Calculated properties

Calculations on a two-dimensional crystal of HfSSe₃Sn with PBE (remark: doubtful) yield a vacuum work function of 5.93 eV.